First-principles data

Crystal	Symmetry	System	Functional	Remark	Result
nickel disilicide	Fm-3m, #225	Ge atom occupying a Ni lattice site (Ge_Ni)	RPBE	not checked against measurements; the real crystal may never be dilute in its defects	E_f − E_f,min for Ge sites, Ni-rich limit bounded by zero native defect formation energy 2.45 eV; E_f − E_f,min for Ge sites, Si-rich limit bounded by zero native defect formation energy 0.48 eV; formation energy above that of the most favorable Ge site, for chemical potentials at the middle of their allowed range 1.46 eV
nickel monosilicide	Pnma, #62	Ge atom occupying a Si lattice site (Ge_Si)	RPBE	not checked against measurements	E_f − E_f,min for Ge sites, Ni-rich limit bounded by zero native defect formation energy 0.00 eV; E_f − E_f,min for Ge sites, Si-rich limit bounded by zero native defect formation energy 0.00 eV; formation energy above that of the most favorable Ge site, for chemical potentials at the middle of their allowed range 0.00 eV
NbSi2	P6222	Ge on Si's site	DFT-r2SCAN	not checked against measurements	E_f − E_f,min for Ge sites, Nb-rich limit bounded by zero native defect formation energy 0.00 eV; E_f − E_f,min for Ge sites, Si-rich limit bounded by zero native defect formation energy 0.00 eV; formation energy above that of the most favorable Ge site, for chemical potentials at the middle of their allowed range 0.00 eV